DFT (PBEsol) run on Si2C (Pm) finished: nearest-neighbor distance averaged over C atoms = 1.561 Å